First-principles data

formula & space group & system & theory & remark & result \\
\hline
Cu self-diffusion along the coincidence interface of Cu(111) with Al-terminated α-Al2O3(0001) & - & 13:4 coincidence cell, rotation angle 13.9°, Al2O3 strained by -4.2% and -4.2% & r2SCAN meta-GGA & this method missed its lab check; an idealized interface; metastable, as the host can rebuild around the defect; the cell's two interfaces act on each other across the thin layer & SIA formation energy of Cu 0.60 eV \\
Ir(111), with a quarter layer of O in fcc hollows (2×2) & - & As atom (bonded to 3 H, and to Ir of the surface) of intact adsorbed AsH3, coverage 0.98 per nm² & r²SCAN on r²SCAN+rVV10 geometries & - & Bader effective charge of arsenic in the ground state 0.93 e; final-state partial charge on As from Bader analysis, including the charge of the core hole 0.53 e; number of electrons gained by the adsorbate on core-hole formation from Bader analysis, which overestimates the charge transfer 0.72 \\
clean Ni(111) surface & - & 0.62 nm² slab cell & RPBE//r²SCAN+rVV10 & - & vacuum level relative to the Fermi level 4.92 eV \\
W on In's site with added H near the interface of amorphous HfO2 on amorphous In3GaZn2O8 & - & 6.6 Å into the amorphous In3GaZn2O8 from interface 1 & HISS & one site in one model; not checked against measurements & passivation energy with respect to molecular H2 for EF at midgap of amorphous In3GaZn2O8 (exothermic < 0) -1.48 eV \\
GeH2(OH)-GeH3 + CH3COOOH reaction (aqueous Ge-Ge oxidation, cluster model of Ge) & - & 3 additional explicit water molecules, 1 M etchant, stepwise oxidation & PBE0-D3(BJ)/SMD//B3LYP-D4 & this method missed its lab check & Gibbs free energy of the reactant complex relative to the separated reactants at 25 °C 17.9 kJ/mol; ΔG_TS1 vs. isolated reactants (Ge–O bond making plus 4 H transfers, T = 25 °C) 72.9 kJ/mol; ΔG(INT) vs. separated reactants (adduct, 25 °C) 23.3 kJ/mol; Gibbs free energy of TS2 (Ge–O bond formation, Ge–Ge and O–O bond cleavage, 4 H transfers) relative to the separated reactants at 25 °C 91.4 kJ/mol; G(product complex) − G(separated reactants) at 25 °C -347.5 kJ/mol \\
amorphous SiCN:H dielectric whose H atomic fraction is 39% (represented by Si36N22C28H54) & - & reaction Si-H + H2O → Si-OH + H2 of one molecule with one Si-H bond, attack at Si bearing 1 H, 2 N and 1 C, leaving H attached to 1 Si, at one 1.49 Å bond selected for a low-energy TS & r²SCAN+rVV10 & this method missed its lab check on reaction energies; the glass is a bond-switching model & Gibbs free energy of reaction at 25 °C with the byproduct released to the gas phase and each gas at 1 bar -1.19 eV; Gibbs free energy of reaction at 400 °C with the byproduct released to the gas phase and each gas at 1 bar -1.07 eV; Gibbs free energy of reaction at 900 °C with the byproduct released to the gas phase and each gas at 1 bar -0.96 eV \\
clean GaP(001)-2×4 with mixed dimers & - & reaction As4(g) → As4* (adsorption of a growth species), A_cell = 2.36 nm² & r²SCAN+rVV10 & not checked against measurements & adsorption energy (negative if bound) -0.86 eV \\
Si(ads) on the FeB-type HfSi(001) surface (Hf/Si termination) & - & non-reconstructed surface, lowest-γ termination & RPBE & not checked against measurements; this ideal face wouldn't be stable in equilibrium & effective formation energy at 300 °C relative to the stoichiometric bulk crystal -0.38 eV \\
Si DB backed by three C atoms near the interface of SiO2 with the polar faces of 4H-SiC, interface model 3 & - & 0.7 Å deep in 4H-SiC, interface 1, Si-face (0001) 4H-SiC/SiO2 & TASK & one site in one model; shallow levels aren't counted & q(EF = E_VBM), 4H-SiC 1 e; q(EF = EC), 4H-SiC -1 e \\
Si3Ge (P-4m2) with Sb on 2.08% of the Ge sites (2.5×10²⁰ cm⁻³) & - & ordered alloy, periodic array of neutral dopants, at the undoped r2SCAN lattice, no spin-orbit coupling & TASK on r²SCAN geometries & not checked against measurements & Fermi level position above the conduction band edge of the undoped host in the rigid-band approximation (RBA) at the same electron count 0.297 eV; density of states at EF with the host bands unperturbed and EF shifted to give the same electron concentration 2.2e+21 per eV per cm³ \\
bare RuAl (110) substrate & - & surface Al atom (bonded to 6 Ru and 2 Al, and to N and Si of the adsorbate; 0.2 Å above the adsorbate-free surface's top heavy atom) beside reacted SiH3(NMe2) (split into C2H7NSi (on Al and Ru) and 2 × H (on Ru)), surface coverage 1.00 nm⁻² & PBEsol ΔSCF on r²SCAN+rVV10 geometries & its lab check passed, but had no case like this; its calibration, in a metal, may not carry over; other products may be lower & aluminum 2p3/2 electron binding energy below the Fermi level after calibration against a single experimental peak 72.28 eV \\
cubic AlSc & Pm-3m, No. 221 & hydrogen interstitial (H_{i}), energetically preferred site, H with 2 Al and 4 Sc neighbors, referenced to H2 gas & PBEsol on rescaled r²SCAN geometries & not checked against measurements & solution energy without ZPE correction 0.08 eV; heat of solution with the ZPE correction calculated in r2SCAN 0.09 eV \\
gaseous Sc(OMe)2 & - & name: dimethoxoscandium & PBE0-D3(BJ)//ωB97X-D3(BJ) & not checked against measurements & VIE 5.81 eV; adiabatic ionization potential 5.70 eV; vertical EA 0.51 eV; adiabatic electron affinity 0.57 eV; vertical electron detachment energy of the anion 0.58 eV \\
gas-phase ion-pair formation e⁻ + InCl3(py) → InCl2(py)⁺ + Cl⁻ + e⁻ & - & py: pyridine & r²SCAN-D4//ωB97X-D3(BJ) & not checked against measurements & thermodynamic threshold (T = 0 K) 6.94 eV \\
beta-Si3N4 & P63/m, No. 176 & bismuth-on-silicon substitution (Bi_{Si}), overall spin moment 1 μB when the defect charge is 0, 0 μB when it is -1, metastable arrangement when it is -1 & HSE06 hybrid DFT & one charge is never the lowest (negative U); such energies were too low in their lab check & vertical transition energy for radiative electron capture, initial charge state 0 2.13 eV; vertical absorption energy for exciting an electron from the defect at charge -1 to the conduction band 3.98 eV; vertical emission energy for recombination of a valence band hole with the defect in charge state -1 1.79 eV; E_abs for hole photoemission to the valence band from q = 0 (vertical) 3.63 eV \\
m-HfO2 & - & rhenium-on-hafnium substitution (Re_{Hf}), spin magnetic moments of 1 and 0 μB in charge states -4 and -5, respectively & r2SCAN meta-GGA & an unsure charge correction; the host also self-traps holes; such values missed their lab check & photoluminescence linewidth at 0 K for recombination of a valence-band hole with the defect in charge state -5 0.45 eV \\
antipolar Pbca Hf0.5Zr0.5O2 co-doped with 6.25% La and 6.25% Ga on the cation sublattice and charge-compensated by 3.12% vacancies on the O sublattice & - & zero pressure, one Hf14Zr14La2Ga2O62 SQS & r2SCAN meta-GGA & not checked against measurements & energy relative to the polar orthorhombic Pca2_1 phase -1.1 meV per formula unit \\
gas-phase reaction [La(NMe2)3]2 → 2 La(NMe2)3 & - & - & ωB97M(2)//PBE0-D3(BJ) & not checked against measurements & ΔH_diss(298 K) 208.7 kJ/mol \\
H-terminated Ge(110) & - & reaction SnH4(g) + H* → SnH3* + H2(g) (exchange with a surface group; the two bonds swap partners) at a surface Ge atom, in-plane supercell area 1.36 nm² & r²SCAN+rVV10 & other bonds change too; the product isn't quite the equation's & change in the reaction energy on including ZPE, for separated reactants going to separated products -0.11 eV \\
Br-atom loss on electron ionization of gaseous SnHBr (products: SnH⁺ + Br + 2 e⁻) & - & - & ωB97M-V//ωB97X-D3(BJ) & not checked against measurements & thermodynamic threshold (T = 0 K) 10.50 eV \\
free-standing (100) film of 2 cation layers cut from body-centred tetragonal (P42/mnm) ZnO & - & bare slab, Miller indices for a 5.5 × 5.5 × 3.3 Å cell & one-shot HSE06 on r²SCAN+rVV10 orbitals and geometries & not checked against measurements; the k-mesh can miss a band edge & ionization energy averaged over both surfaces 6.62 eV; mean of the top- and bottom-surface EAs 3.40 eV; calculated energy band gap (counting any surface states) 3.22 eV \\
amorphous In-Zn mixed oxide with a molar In-to-Zn ratio of 2:1 & - & In atom (bonded to 5 O; 3.90 Å from the defect) at an O vacancy holding two H (charge +2; as one H on metal and a hydroxyl; the missing O was bonded to 4 In; nearest metals In at 2.1 Å, In at 2.2 Å, In at 2.7 Å, In at 3.1 Å and In at 3.5 Å) & r2SCAN meta-GGA & such values missed their lab check, which had only other elements; a learned potential made the glass & ¹¹⁵In NQCC (C_Q) -126 MHz; asymmetry ηQ of the quadrupole coupling tensor 0.17 \\
Zr–Os pair (neutral atoms, isolated) & - & lowest state found, classical two-body scattering using the repulsive portion of V(R), COM collision energy & scalar-relativistic CCSD(T) & not checked against measurements; less sure, as one determinant describes the pair poorly & momentum-transfer cross section at 100 eV 4.72 Å²; momentum-transfer cross section at 300 eV 3.23 Å²; momentum-transfer cross section at 1000 eV 1.92 Å² \\
m-ZrO2 & - & fluorine-chlorine pair (F_{i}–Cl_{O}), net charge 0, at the O lattice position having 3 Zr atoms 2.05 to 2.16 Å away & r2SCAN meta-GGA & - & QTAIM charge of a single Zr atom 2.1 Å away from the defect centre 2.64 e; QTAIM charge of a single Zr atom 2.3 Å away from the defect centre 2.66 e; QTAIM charge of a single O atom 2.4 Å away from the defect centre -1.35 e; QTAIM charge of a single Zr atom 2.5 Å away from the defect centre 2.60 e; QTAIM charge of a single O atom 2.7 Å away from the defect centre -1.30 e; QTAIM charge of a single O atom 2.8 Å away from the defect centre -1.28 e \\
aluminum-doped β-Ga2O3 (C2/m) at a doping level of 9.5×10²⁰ cm⁻³ (2.5% of the gallium sites) & - & periodic neutral impurity centers of C1h symmetry, 6 O in the first coordination shell, pristine r2SCAN lattice vectors, non-SOC calculation & r2SCAN meta-GGA & the same calculation in HSE06 missed its lab check; another form is close in energy, and other methods may prefer it & calculated energy gap change due to doping, between the band edges of host character 0.015 eV \\
tetragonal MoSi2 & I4/mmm, No. 139 & freestanding 0.59 nm (101) film, 6 atomic layers thick, Si surface and Mo subsurface layers on each side, 0.99 Å apart before relaxation & PBEsol on rescaled r²SCAN geometries & - & density of states at the Fermi level 0.479 states/(eV atom) \\
oxygen vacancy in Pt(111)/a-ZrO2/Pt(111) stack & - & 2.1 Å from the terminating plane of the electrode at interface 1, local bonding 1 Pt + 3 Zr, density per area 9.9×10¹³ cm⁻² & GGA-PBEsol & one site in one model; includes a wider rearrangement of the stack; not checked against measurements & formation energy with the electron reservoir at the electrode Fermi level and O2 molecules as the atomic reservoir 1.98 eV; E_scav(O), this site → interstitial in the electrode interior (negative = exothermic) 3.05 eV; interface segregation energy of O from this site, nearer interface (negative if favourable) 0.41 eV \\
CH2CHCCH adsorbed on Al-terminated Al3Ta(110) & - & - & optB88-vdW//rev-vdW-DF2 & the same calculation in rev-vdW-DF2 missed its lab check & surface binding energy of the adsorbate, Eb (negative if bound) -2.11 eV; ΔE_form (ref. CH4(g) and H2(g)) 4.68 eV \\
SiFI3 adsorbed on Ni/Si-terminated NiSi(111) & - & - & rev-vdW-DF2 & - & d_F–Si of the adsorbed species 1.60 Å; max. Si-I bond length (adsorbate) 2.49 Å \\
clean (100) surface of TiN & - & reaction [C4H3S]* + Ru(tmm)(CO)3 → [C4H3S]Ru(tmm)(CO)2* + CO (Ru(tmm)(CO)3 = tricarbonyl(trimethylenemethane)ruthenium) at a full inhibitor layer of thiophene (bound by thiophene → C4H3S* + ½ H2; 3.9 per nm²), less one molecule per cell,, in-plane cell area 1.78 nm² & rev-vdW-DF2//r²SCAN+rVV10 & not checked against measurements; an unconfirmed saddle & transition-state energy relative to the separated reactants 1.05 eV; activation barrier from the adsorbed state 2.01 eV \\
In-Ga-Zn oxide (amorphous, 3:1:1 metal atomic ratio) & - & Ga atom (bonded to 4 O; 3.53 Å from the defect) at interstitial H (charge +1; as a hydroxyl; nearest metals Zn at 2.5 Å, In at 2.7 Å, Zn at 2.7 Å, In at 2.8 Å and Zn at 2.8 Å) & HSE06 on r²SCAN geometries & such values missed their lab check; a learned potential made the glass & ⁷¹Ga NMR quadrupolar coupling parameter C_Q 17.2 MHz \\
the aqueous oxidation of the Ga-P bond of Ga(OH)2(H2O)-PH2 (a cluster model of GaP) by HO2⁻ & - & 3 further explicit waters, etchant at 1 mol/L, multistep oxidation & PBE0-D3(BJ)/SMD//B3LYP-D4 & this method missed its lab check; the change with temperature is unreliable; B3LYP-D4 and ωB97M-V disagree, so the saddle may be misplaced; the metal has fewer neighbors than in many solids, so may react far more easily than its film; the metal may hold too few waters; ωB97M-V's barriers on metals are below measured ones & base-10 logarithm of the per-bond Eyring rate in s⁻¹ at 80 °C and an etchant concentration of 1 mol L⁻¹ -0.1 \\